a free-standing (111) film of 5 cation layers cut from polar orthorhombic (Pca21) Hf0.5Zr0.5O2, polar axis c, Hf and Zr in alternate planes, with 1 × (O replaced by N on the positive face and H⁺ added on the negative face) per 45 Å² cell by r²SCAN+rVV10 (remark: not checked against measurements; sensitive to the arrangement of H) → vacuum level at the polarization's positive face minus that at its negative face 0.50 eV, change in ionisation energy from the bare film (from the bulk band edge, mean of both faces) -0.66 eV
a free-standing (0001) film of 6 cation layers cut from wurtzite (P63mc) AlN, 2×2 cell, with 1 × (F⁻ added on the positive face and H⁺ added on the negative face) per 33 Å² cell, faces named by its polarization as cut by LDA on r²SCAN+rVV10 geometries (remark: not checked against measurements; the film left that phase as it relaxed, and what it became depends on the search; sensitive to the arrangement of H) → vacuum level at the polarization's positive face minus that at its negative face 3.70 eV
Pca2_1 ZrO2 (011) slab in vacuum (8 cation layers), polar axis along c, 3 HCl adsorbed on each surface per 38 Å² cell by PBEsol on r²SCAN+rVV10 geometries (remark: not checked against measurements; it may have no barrier to the lower form; sensitive to the arrangement of H; only metastable) → vacuum level at the polarization's positive face minus that at its negative face -0.30 eV
free-standing wurtzite (P6_3mc) GaN(0001) slab with 6 cation layers, 2×2 cell (35 Å²), adsorbed ion pairs at 2 per cell, Cl⁻ on the positive face, H⁺ on the negative face by LDA on r²SCAN+rVV10 geometries (remark: not checked against measurements; unsure, as the film's gap is nearly or fully closed in r2SCAN+rVV10; sensitive to the arrangement of H) → vacuum level at the polarization's positive face minus that at its negative face -1.01 eV
Pca2_1 HfO2 (101) slab in vacuum (8 cation layers), polar axis ∥ c, surface O-to-Cl exchange (2 Cl per O) at a coverage of 1 exchanged O per 36 Å² on each face by PBEsol on r²SCAN+rVV10 geometries (remark: not checked against measurements; it may have no barrier to the lower form; only metastable) → vacuum level at the polarization's positive face minus that at its negative face -1.86 eV